Computed values

We ran HSE06 on the (10-10) surface of Ca2RuGa3 (P63/mmc) (14.2 Å film) and found that its computed energy gap is 0.0 eV.